DFT results

compound	system	functional	remark	electronic reaction energy [eV]	reaction free energy with each gas at 1 bar (200 °C) [eV]	reaction free energy with each gas at 1 bar (300 °C) [eV]	reaction free energy with each gas at 1 bar (400 °C) [eV]
reaction WCl$_{6}$(g) + 3/2 Si$_{2}$H$_{6}$(g) → W(s) + 3 SiCl$_{2}$(g) + 9/2 H$_{2}$(g)	-	rev-vdW-DF2	this method missed its lab check, putting depositions too far uphill	0.51	-3.04	-3.70	-4.37
reaction Co(Me-amd)2(g) + 2 SiH3N(CH3)2(g) → CoSi2(s) + 2 CH3CHNCH3(g) + 2 CH3NCH2(g) + 2 HCN(g) + 5 H2(g)	Me-amd: N,N'-dimethylacetamidinate	RPBE//rev-vdW-DF2	this method missed its lab check, putting depositions too far uphill	2.89	-3.02	-4.05	-5.09
reaction 1/2 [Cu(iPr-amd)]2(g) + 1/4 O2(g) → Cu(s) + CH3CH(CH3)NC(CH3)NC(CH3)CH3(g) + 1/2 H2O(g)	iPr-amd: N,N'-diisopropylacetamidinate	rev-vdW-DF2	this method missed its lab check, putting depositions too far uphill	-0.70	-1.52	-1.67	-1.83
the reaction Rh(hfac)(CO)2(g) + 1/2 N2H4(g) → Rh(s) + 2 CF3CHO(g) + HCN(g) + 2 CO(g)	hfac: hexafluoroacetylacetonate	RPBE//rev-vdW-DF2	this method missed its lab check, putting depositions too far uphill	2.73	-0.41	-1.00	-1.58
reaction Hf(CH3O)(MeCp)2(CH3)(g) + 2 SiH4(g) → HfSi2(s) + cyclo[C(CH2)CHCHCHCH](g) + 7/2 C2H2(g) + CO(g) + 15/2 H2(g)	-	r2SCAN+rVV10//rev-vdW-DF2	this method missed its lab check, putting depositions too far uphill	14.18	6.46	5.11	3.75
reaction Ni(iPr-dad)2(g) + 2 SiH3CH3(g) → NiSi2(s) + 2 iPr-dad(g) + C2H2(g) + 5 H2(g)	iPr-dad: 1,4-diisopropyl-1,4-diazabutadiene	optB88-vdW//rev-vdW-DF2	this method missed its lab check, putting depositions too far uphill	3.79	0.00	-0.66	-1.33
reaction 4.362 W(s) + N2O(g) → 0.02128 W17O47(s) + 2 W2N(s)	-	RPBE//rev-vdW-DF2	not checked against measurements	-3.29	-2.45	-2.27	-2.09
reaction 7 HfSi(s) + SiH3N(CH3)2(g) → 4 HfSi2(s) + 2 HfC(s) + HfN(s) + 9/2 H2(g)	-	RPBE//rev-vdW-DF2	not checked against measurements	-0.63	-3.18	-3.54	-3.92